Computed values

Within PBEsol+U+V (U and V by linear response), MgFeGe2O6 (C2/c) (element: Fe) is found to have a band gap calculated with PBEsol+U+V of 2.37 eV.